DFT results

1. α-cristobalite SiO2(101) with 4.9 single silanols per nm², reaction La-O-H* + InMe3 → La-O-InMe2* + CH4 (next cycle's ligand exchange; following O-H* + LaCp3 → O-La(C5H5)2* + CpH and then O-La(C5H5)2* + H2O → O-La(C5H5)(OH)* + CpH and then O-La(C5H5)(OH)* + H2O → O-La(OH)2* + CpH; the grafted La is bonded to two O and two OH of the surface), 1.63 nm² cell: HSE06-D3(BJ)//r2SCAN+rVV10 (remark: the reference surface relaxed to a lower form; the starting fragment isn't quite the equation's) slab ε_LUMO referenced to the vacuum level (after the step, any evolved gas removed) -1.32 eV
2. hydroxylated monoclinic HfO2(001), with 7.6 bridging OH per nm², reaction O-Zr(C5H5)(NMe2)2* + H2O → O-Zr(C5H5)(NMe2)(OH)* + HNMe2 (co-reactant's ligand exchange; following O-H* + ZrCp(NMe2)3 → O-Zr(C5H5)(NMe2)2* + HNMe2; the grafted Zr is bonded to two O and one OH of the surface), 1.06 nm² cell: r2SCAN+rVV10 slab ε_LUMO referenced to the vacuum level (after the step, any evolved gas removed) -2.20 eV, reaction-induced change in the cell's outward surface dipole, with any gaseous byproduct removed, relative to the surface before the step -0.34 e Å
3. H-terminated GaP(001)-(2×2), reaction Zn(C2H5)2(g) + H* → ZnC2H5* + C2H6(g) (exchange with a surface group; the molecule's C atom bonds to the surface group's H atom, and the rest of the molecule stays on the surface) at a surface P atom, one H on each dimer, 1.18 nm² cell: r2SCAN+rVV10 (remark: its k-points omit Γ, so the gap may be too wide) slab ε_LUMO referenced to the vacuum level (after the step, any evolved gas removed) -2.96 eV
4. otherwise hydrogen-covered (11-20) face of 4H-SiC, reaction F* + H* → HF(g) (recombinative desorption) at two bonded surface atoms (Si-F and C-H), 1.07 nm² cell: r2SCAN+rVV10 (remark: its k-points omit Γ, so the gap may be too wide) slab ε_LUMO referenced to the vacuum level (after the step, any evolved gas removed) -3.04 eV
5. H-Ge(111) surface with each top Ge atom singly terminated, etch step (*Ge)GeBr3 + HCl(g) → *GeH + GeBr3Cl(g) (HCl breaking the last Ge-Ge back bond), 1.25 nm² cell: HSE06-D3(BJ)//r2SCAN+rVV10 (remark: its k-points omit Γ, so the gap may be too wide) position of the slab's lowest empty electronic level after the step and loss of any gaseous product (vacuum level set to zero) -3.06 eV